First-principles data

- F3Ga4N3 (C2): SevenNet-0 (machine-learned potential) volume per atom 11.1 Å3/atom
- CoNi2Si6 (I4/mmm), at 6 gigapascals: CHGNet 0.3.0 (machine-learned potential) volume per atom 12.6 Å3/atom
- GeSi (P63/mmc): DFT-PBEsol volume per atom 17.7 Å3/atom
- C5Si4Sn (P3m1): GFN1-xTB (tight binding) volume per atom 11.7 Å3/atom
- F6InLiTl2 (Fm-3m): vdW-DF2 volume per atom 16.2 Å3/atom
- Al2As5Ga2In (Cm), (001) biaxial strain, ε = -1%: DFT-PBE volume per atom 24.4 Å3/atom
- GeSiO4 (C2): DFT-PBEsol volume per atom 15.6 Å3/atom
- CCa2Hg2Te (P-6): DFT-PBE volume per atom 24.6 Å3/atom